First-principles data

| Compound | Space group | Case | Functional | Remark | Result | measured |
|---|---|---|---|---|---|---|
| Ge1 Hf1 O8 Si2 | Immm, No. 71 | - | DFT (r2SCAN) | - | cell parameter a 5.758 Å; b lattice parameter 6.151 Å; unit-cell parameter c 6.356 Å | - |
| Al2 Co4 Cr1 Fe1 | R3̄m, No. 166 | Cd replacing Al (CdAl), 25% Cd | DFT (PBEsol) | - | cell parameter a 4.008 Å; unit-cell parameter c 19.85 Å; mean distance between the dopant and its 8 nearest neighbours 2.551 Å; change in average atomic volume 3.046 % | - |
| Cd1 Mg1 O3 Zn1 | P2/m, No. 10 | - | DFT (r2SCAN) | - | cell parameter a 5.440 Å; b lattice parameter 3.128 Å; unit-cell parameter c 7.653 Å; lattice angle β of the conventional cell 90.22 degrees | - |
| roquesite (copper indium sulfide) | - | Zr replacing Cu (ZrCu), 1 in 8 | DFT (r2SCAN) | - | cell parameter a 5.598 Å; unit-cell parameter c 11.25 Å; mean distance between the dopant and its 4 nearest neighbours 2.513 Å; change in average atomic volume 3.916 % | - |
| Al1 In1 S3 | R3c, No. 161 | - | DFT (r2SCAN) | - | cell parameter a 6.321 Å; unit-cell parameter c 16.90 Å; ρ_calc 4.054 g/cm3; mean nearest-neighbour distance 2.424 Å; mean In–neighbor distance (6 nearest neighbors) 2.616 Å | - |
| Al1 Co1 Mo1 Ti1 | F4̄3m, No. 216 | - | DFT (PBEsol) | - | cell parameter a 6.069 Å | - |
| Cu1 In5 | I4/mcm, No. 140 | Au replacing Cu (AuCu), 1 in 4 | DFT (PBEsol) | - | cell parameter a 6.933 Å; unit-cell parameter c 11.54 Å; mean distance between the dopant and its 10 nearest neighbours 2.963 Å; change in average atomic volume 1.351 % | - |
| HfSnS2Se2 | C2/m | P substituting for S (next to 3 Sn), 1 in 8 | r2SCAN+D3(BJ) | - | cell parameter a 25.24 Å; b lattice parameter 3.712 Å; unit-cell parameter c 6.411 Å; mean distance between the dopant and its 3 nearest neighbours 2.618 Å; change in average atomic volume -0.004 % | - |
| Mg3 Ni7 Rh1 Y1 | Cm, No. 8 | Cd replacing Mg (CdMg) (next to 1 Mg, 9 Ni, 3 Rh and 3 Y), 1 in 9 | DFT (r2SCAN) | - | cell parameter a 8.378 Å; b lattice parameter 4.838 Å; unit-cell parameter c 8.632 Å; mean distance between the dopant and its 16 nearest neighbours 2.957 Å; change in average atomic volume 0.302 % | - |
| Cs3 F3 Mo1 O3 | R3, No. 146 | W replacing Mo (WMo), 1 in 4 | hybrid DFT (HSE06) | - | cell parameter a 6.780 Å; unit-cell parameter c 16.59 Å; mean distance between the dopant and its 3 nearest neighbours 1.770 Å; change in average atomic volume 0.092 % | - |
| Ti2NiAu | P4mm | Mn substituting for Ni, 1 in 8 | DFT (r2SCAN) | - | cell parameter a 3.186 Å; unit-cell parameter c 6.012 Å; mean distance between the dopant and its 14 nearest neighbours 2.879 Å; change in average atomic volume 1.080 % | - |
| calcium carbide-III | C2/m, No. 12 | N replacing C (NC) (5-fold site), 1 in 16 | DFT (r2SCAN) | - | cell parameter a 7.251 Å; b lattice parameter 3.803 Å; unit-cell parameter c 7.261 Å; average distance from the dopant site to its nearest neighbor 1.179 Å; change in average atomic volume -1.505 % | - |
| rock salt indium monoselenide | - | - | DFT (r2SCAN) | - | cell parameter a 5.863 Å; ρ_calc 6.387 g/cm3; mean nearest-neighbour distance 2.932 Å; shortest interatomic distance 2.932 Å | InSe (phase not stated): density = 5.55 g/cm³ |
| As1 Cu1 Ge1 Te1 | R3m, No. 160 | Si replacing As (SiAs), 1 in 7 | DFT (r2SCAN) | - | cell parameter a 4.081 Å; unit-cell parameter c 20.20 Å; mean distance between the dopant and its 4 nearest neighbours 2.429 Å; change in average atomic volume -1.104 % | - |
| Mo1 O6 Ta1 V1 | P4̄2₁m, No. 113 | - | DFT (r2SCAN) | - | cell parameter a 4.763 Å; unit-cell parameter c 8.604 Å; ρ_calc 7.212 g/cm3; mean nearest-neighbour distance 1.936 Å; shortest interatomic distance 1.887 Å | - |
| Pt9 Sn1 Zn2 | P4/mmm, No. 123 | Au replacing Pt (AuPt) (site 1 of 4), 1 in 18 | DFT (r2SCAN) | - | cell parameter a 3.962 Å; unit-cell parameter c 11.76 Å; mean distance between the dopant and its 12 nearest neighbours 2.849 Å; change in average atomic volume 0.689 % | - |
| Fe3 Mn1 Se4 | P4̄2m, No. 111 | P replacing Se (PSe), 1 in 16 | DFT (PBEsol) | - | cell parameter a 5.306 Å; unit-cell parameter c 5.253 Å; mean distance between the dopant and its 4 nearest neighbours 2.176 Å; change in average atomic volume -1.698 % | - |
| N3 Nb4 Ti2 | Cm, No. 8 | Hf replacing Nb (HfNb) (site 3 of 3), 1 in 12 | DFT (r2SCAN) | - | cell parameter a 5.302 Å; b lattice parameter 9.099 Å; unit-cell parameter c 4.894 Å; mean distance between the dopant and its 3 nearest neighbours 2.196 Å; change in average atomic volume 0.717 % | - |
| Al1 Ba1 Si2 Zn1 | I4̄m2, No. 119 | - | DFT (r2SCAN) | - | cell parameter a 4.522 Å | - |
| La4 Sn3 | I4̄3d, No. 220 | - | DFT (r2SCAN) | - | cell parameter a 9.846 Å | - |
| InGaO₃ II | - | Al replacing Ga (AlGa), 12.5% Al | hybrid DFT (HSE06) | - | cell parameter a 3.308 Å; unit-cell parameter c 12.02 Å; mean distance between the dopant and its 5 nearest neighbours 1.878 Å; change in average atomic volume -0.725 % | - |
| Al1 Fe8 Ti3 | P3m1, No. 156 | Mg replacing Ti (MgTi) (next to 1 Al, 12 Fe and 3 Ti), 1 in 9 | DFT (r2SCAN) | doubtful | cell parameter a 4.816 Å; unit-cell parameter c 7.839 Å; mean distance between the dopant and its 16 nearest neighbours 2.855 Å; change in average atomic volume 0.284 % | - |
| Ir3 Mo1 | P6₃/mmc, No. 194 | Zr replacing Ir (ZrIr), 16.7% Zr | DFT (r2SCAN) | - | cell parameter a 5.592 Å; unit-cell parameter c 4.489 Å; mean distance between the dopant and its 12 nearest neighbours 2.802 Å; change in average atomic volume 5.686 % | - |
| Co2 Pt1 Ti1 | P4/mmm, No. 123 | Au replacing Pt (AuPt), 25% Au | DFT (r2SCAN) | - | cell parameter a 3.725 Å; unit-cell parameter c 3.737 Å; mean distance between the dopant and its 12 nearest neighbours 2.655 Å | - |